| Compound | Space group | Case | Functional | a-axis lattice constant [Å] | Length of lattice vector c [Å] | Density [g/cc] | Average nearest-neighbor distance [Å] | Minimum first-shell coordination distance d_min of C [Å] | Longest C bond length in the first coordination shell [Å] |
|---|---|---|---|---|---|---|---|---|---|
| Hf2ZrC2N | P3m1 | -1.2% biaxial strain in the (0001) plane | DFT (PBE) | 3.238 | 8.075 | 11.01 | 2.283 | 2.260 | 2.325 |